Within harmonic transition-state theory on optB88-vdW//rev-vdW-DF2, the reaction CoH(PF3)2* → Co(PF3)2* + H* on Al/Co-terminated CoAl(110) (remark: the same calculation in rev-vdW-DF2 missed its lab check on barriers; the saddle has no imaginary mode on a rigid slab) is found to have a decadic logarithm of the forward rate coefficient in s⁻¹ at 200 °C of 10.6, a decadic logarithm of the forward rate coefficient in s⁻¹ at 300 °C of 10.9, a decadic logarithm of the forward rate coefficient in s⁻¹ at 400 °C of 11.2 and a base-10 logarithm of the per-site reverse rate constant in s⁻¹ at 300 °C and unit coverages of 8.4.

the elementary step Ti(NH$_2$)F$_2$* → Ti(NH$_2$)F* + F* at the N/Ti-terminated (100) surface of TiN was studied in harmonic transition-state theory on RPBE//rev-vdW-DF2, where its decadic logarithm of the forward rate coefficient in s⁻¹ at 200 °C equals -2.2, its decadic logarithm of the forward rate coefficient in s⁻¹ at 300 °C equals 0.4, its decadic logarithm of the forward rate coefficient in s⁻¹ at 400 °C equals 2.2 and its base-10 logarithm of the per-site reverse rate constant in s⁻¹ at 300 °C and unit coverages equals 4.9.